Calculated properties

the Ni3Ta2 (100) surface in #129 (9.4 Å thick film) was studied in BLYP, where its work function φ equals 3.42 eV.